Calculated properties

We ran optB88-vdW on rhombohedral AgBr6LiTe (R3) and found that its energy relative to the composition-weighted average of Ag2TeBr6 and Li2TeBr6 in their R-3 forms is 3.626 meV/atom.